Within DFT-HSE06, H interstitial near the Si3N4–Si(111) interface (2.4 Å into the Si from interface 2, bonded to 1 Si at charge +1, bonded to 1 Si at charge -1) (remark: one site in one model) is found to have a net spin moment (charge state 0) of 1 μB, a length of the H atom's shortest bond, to Si (charge state 0) of 1.649 Å, an intrinsic atomic orbital (IAO) charge of the H atom (charge state 0) of -0.09 e and a largest Hirshfeld spin of one atom, on Si (charge state 0) of 0.29 μB. The etch step (*N)2(*NH)SiBr + H2O(g) → (*N)2(*NH)Si(OH) + HBr(g) (H2O replacing Br) on β-Si3N4(0001) surface with 6.0 NH2 groups and 6.0 NH groups per nm² (simulation cell of 1.50 nm²) was studied in HSE06-D3(BJ)//r²SCAN+rVV10 with a CCSD(T) cluster correction (remark: not checked against measurements; a better way to the gas may need less), where its desorption energy of the gaseous product equals 0.40 eV. Within transition-state theory on HSE06-D3(BJ)//r²SCAN+rVV10, the reaction O-H* + InMe3 → O-InMe2* + CH4 (first ligand exchange) on α-quartz SiO2(10-10) with 7.6 vicinal silanols per nm² (1.31 nm² cell) (remark: r2SCAN+rVV10 missed its lab check on barriers) is found to have a log10 of the rate of crossing the barrier in s⁻¹ (from the gas at 1 Torr, per free site, 100 °C) of 4.4, a log10 of the rate of crossing the barrier in s⁻¹ (from the gas at 1 Torr, per free site, 200 °C) of 3.3, a log10 of the rate of crossing the barrier in s⁻¹ (from the gas at 1 Torr, per free site, 300 °C) of 2.7, a log10 of the rate of crossing the barrier in s⁻¹ (from the gas at 1 Torr, per free site, 400 °C) of 2.2, a log10 of the rate constant of crossing the barrier in s⁻¹ (from the adsorbed state, 100 °C) of 7.2 and a log10 of the rate constant of crossing the barrier in s⁻¹ (from the adsorbed state, 200 °C) of 8.2. Within RPBE//rev-vdW-DF2, the loss of one H atom from adsorbed Ir(CH2CHCH2)3 to the Ir(111) surface, leaving Ir(CH2CHCH2)2(CH2CHCH)* and H*, at a CH2CHCH2 precoverage of 1.9 per nm² (in-plane cell area 1.61 nm²) (remark: the clean surface was searched harder than the layer; it binds differently on the clean surface) is found to have an energy of the transition state less that on the clean surface, both relative to the gas of 0.49 eV. The Sc_Hf–Ti_Hf center in ordered Hf0.5Zr0.5O2 (Pc) (polar orthorhombic phase, Hf and Zr in alternate (001) planes, charge -1, atom: O with 1 Ti at 1.83 Å, 1 Zr at 2.23 Å and 1 Sc at 2.27 Å, 1.8 Å from the defect) was studied in DFT-r2SCAN, where its Bader charge of O (ground state) equals -1.22 e and its change in the Bader charge of O (from the perfect crystal) equals 0.10 e. Within r²SCAN+rVV10, an O atom (bonded to H and C, and to W of the surface) of intact adsorbed CF3COOH on bare W(110) slab (surface coverage 0.88 nm⁻²) is found to have a bond length O-H of 0.97 Å, a bond length O-C of 1.45 Å, a bond length O-W (to the surface) of 2.23 Å and a height above the adsorbate-free surface's top heavy atom of 2.2 Å. the reaction Ti(CH3)2(Cp)* → Ti(CH3)(Cp)* + CH3* on Si/Ti-terminated C54-TiSi2(131) (axes a < b < c) was studied in RPBE//rev-vdW-DF2, where its activation barrier from the adsorbed reactant equals 0.05 eV. A Zn atom (neighbours O at 1.87, 1.91 and 1.93 Å; nearest metal In at 3.05 Å; 1.96 Å from the defect) at an O vacancy with one H 4.2 Å away (charge 0; as H on metal; the missing O was bonded to 1 In and 2 Ga; the metals nearest to the vacant site are In at 1.9 Å, Zn at 2.0 Å, In at 2.4 Å, In at 2.5 Å and Ga at 3.4 Å) in amorphous In-Ga-Zn oxide (In:Ga:Zn = 4:1:1) was studied in HSE06 on r²SCAN geometries (remark: a learned potential made the glass; the structure isn't a minimum in HSE06; this form is never the stable one in HSE06), where its net s spin on the atom (in its PAW sphere) equals 0.003 electrons, its net p spin on the atom (in its PAW sphere) equals 0.016 electrons and its net d spin on the atom (in its PAW sphere) equals 0.016 electrons. the saddle-point configuration for an inward O hop at the (Si,Ti)-terminated Ti5Si3(0001) surface (O areal density 2.1 nm⁻², path endpoints: lowest-energy sites on the surface and up to 2.15 Å below it) was studied in rev-vdW-DF2, where its vibrational frequency of O in the fixed host (lower of two modes across the path) equals 444 cm⁻¹ and its vibrational frequency of O in the fixed host (higher of two modes across the path) equals 681 cm⁻¹. Within r²SCAN+rVV10, the reaction Hf-O + H2S → Hf-SH + H-O of one molecule with one Hf-O bond in amorphous HfO2 (at one 2.28 Å bond picked as typical, with the attacked Hf bonded to 8 O, and the leaving O to 4 Hf at angles of 90°, 97° and 100° to the bond) (remark: this method missed its lab check on reaction energies; a learned potential made the glass; other bonds change too; the search is unsure in glasses with a metal; the molecule falls apart with no barrier; includes a lasting rearrangement of the glass) is found to have a free energy of reaction (each gas at 1 bar, 25 °C) of 5.06 eV, a free energy of reaction (each gas at 1 bar, 400 °C) of 5.78 eV and a free energy of reaction (each gas at 1 bar, 900 °C) of 6.70 eV. Within finite-field PBEsol, those unreacted Ge-H bonds that were held in place (8 per cell) around the step Ge-H* + HfCl4 → Ge-HfCl3* + HCl on (111) face of germanium with one hydrogen atom chemisorbed on each outermost atom (in-plane cell area of 1.2 nm²) (remark: not checked against measurements; each bond is taken as a local mode) is found to have a summed infrared intensity of their stretches (before the step, field normal to the surface) of 187 km/mol. Within harmonic transition-state theory on optB88-vdW//rev-vdW-DF2, the loss of one H atom from adsorbed N2H4 to the Ru(10-15) surface, leaving NH2NH* and H*, at a C2H5 precoverage of 5.9 per nm² (in-plane cell area 1.35 nm²) (remark: the same calculation in rev-vdW-DF2 missed its lab check on clean surfaces' barriers; the layer has a lower arrangement that the search missed; the barrier may be too high, as the path starts above the reactants' lowest state; the search may have missed a lower arrangement of the layer) is found to have a log10 of the forward rate constant in s⁻¹ (200 °C) of 4.7, a log10 of the forward rate constant in s⁻¹ (300 °C) of 6.0 and a log10 of the forward rate constant in s⁻¹ (400 °C) of 6.9. Within transition-state theory on RPBE with PBEsol's prefactor, a single Pd adatom at a close-packed step on Pd(100) (remark: the same calculation in r2SCAN+rVV10 missed its lab check on barriers; the slab's magnetism may be an artefact) is found to have a rate per path of descending the step by a hop (25 °C) of 0.0051 s⁻¹, a rate per path of descending the step by a hop (100 °C) of 4.8 s⁻¹, a rate per path of descending the step by a hop (250 °C) of 11000 s⁻¹ and a rate per path of descending the step by a hop (400 °C) of 860000 s⁻¹. the gas-phase dissociative electron attachment e⁻ + ScCp2H → ScCpH + Cp⁻ was studied in B2GP-PLYP-D3(BJ)//ωB97X-D3(BJ) (remark: not checked against measurements), where its thermochemical threshold energy at 0 K equals 2.85 eV. Within RPBE//rev-vdW-DF2, the reaction NiCp(NO)* → Ni(Cp)* + NO* on Ni/Si-terminated NiSi(111) precovered with 1.9 (Cp) per nm² (in-plane cell area 1.54 nm²) (remark: the clean surface's cell may differ in width) is found to have an energy of the transition state less that on the clean surface, both relative to the gas of 0.30 eV. Within rev-vdW-DF2, the reaction SiH3N(CH3)2* → SiH2N(CH3)2* + H* on Co/Si-terminated CoSi(100) precovered with 1.9 (Cp) per nm² (1.56 nm² cell) (remark: this method missed its lab check on clean surfaces' barriers) is found to have an energy of the transition state relative to the gas-phase reactant of -1.84 eV. Within ωB97M-V/SMD//B3LYP-D4, the transition state in the aqueous oxidation of the Ge-Ge bond of Ge(OH)2-Ge on an edge of a ten-atom cage cut from germanium and capped with H, as on a (100) face (a cluster model of germanium) by H2O2 (3 further explicit waters, etchant at 1 mol/L, one-step oxidation; at this point: 2 Ge-O bonds form, Ge-Ge breaks and O-O breaks) is found to have a Ge-Ge Wiberg bond order (bond to the leaving group) of 0.77, an intrinsic atomic orbital charge on the central Ge of 1.03 e, an intrinsic atomic orbital charge on the leaving Ge of 0.03 e and a Ge-O Wiberg bond order (forming bond) of 0.41. the gas-phase abstraction Rh(EtCp)(chd) + CH3 → Rh(cyclo[C(CHCH3)CHCHCHCH])(chd) + CH4 (chd: 1,3-cyclohexadiene) was studied in ωB97X-D3(BJ), where its reaction entropy at 298 K and 1 bar equals 10.8 J/(mol K) and its zero-point contribution to the reaction enthalpy equals 1.4 kJ/mol. the Si-O bond-breaking step in the wet etch of Si(CH3)(OH)2-OSi(OH)3 (low-k organosilicate glass cluster model) by aqueous HF with H3PO4 (extra explicit H2O: 3, etchant: 1 mol/L, preassociated, mechanism: associative) was studied in r²SCAN-D4/SMD//B3LYP-D4 (remark: this method missed its lab check; the change with temperature is unreliable), where its log10 of the Eyring rate per bond in s⁻¹ (80 °C, 1 mol/L of preassociated etchant) equals 3.0 and its log10 of the Eyring rate per bond in s⁻¹ (160 °C, 1 mol/L of preassociated etchant) equals 2.4. The Sc_Ga–Vac_Ga center in GaN (charge 0, spin 3/2, about Cs symmetry, nucleus: Ga with 4 N at 1.93 to 1.94 Å, 1.94 Å from the atom with the most spin, mean of 2 alike) was studied in r²SCAN on HSE06 geometries, where its quadrupole coupling eQVzz/h of ⁶⁹Ga equals 7.40 MHz and its net spin on the atom (in its Voronoi cell) equals -0.003 electrons. Within rev-vdW-DF2, the surface reaction CH2CNH_ads → CH2CN_ads + H_ads on HfN(100), Hf/N termination is found to have a N-H distance in the transition state (breaking bond) of 1.38 Å, a magnitude of the transition state's imaginary frequency (rigid slab) of 1034 cm-1, a net Bader charge on the adsorbate in the transition state of -1.17 e and a zero-point correction to the forward barrier of -0.19 eV. C migration by the interstitial mechanism in Ta4N3 (I4/mmm) (on the way C takes a site of N and pushes that atom out, at the highest saddle for diffusion in three dimensions, C next to 4 Ta, host N displaced off the lattice sites) was studied in DFT-r2SCAN (remark: rough, from a coarse k-mesh), where its relaxation volume equals 9.3 Å³. Within rev-vdW-DF2, an ordered monolayer of the aminosilane C15H36N2Si (O-H* + R-SiMe2(NMe2) → O-SiMe2R* + HNMe2, R = 11-aminoundecyl) on 4H-SiC(0001), with one OH on each top Si atom (2.44 molecules per nm², 1 per cell) (remark: this kind of calculation missed its lab check; on the hexagonally stacked one of this polytype's two terraces; such changes were mostly too negative; the uncoated slab has two close forms, which differ in work function) is found to have a change in work function on coating (the step in the vacuum level, with no band bending) of 0.59 eV. 2H-MoS2 (P63/mmc) with Se on 1% of the S sites (3.7×10²⁰ cm⁻³) (bulk layered crystal, periodic array of neutral dopants, at the undoped r2SCAN+rVV10 lattice, no spin-orbit coupling) was studied in TASK on r²SCAN+rVV10 geometries (remark: not checked against measurements), where its energy of the conduction valley at K relative to the valley between Γ and K (undoped host) equals -0.072 eV and its change on doping in the energy of the conduction valley at K relative to the valley between Γ and K equals 0.009 eV.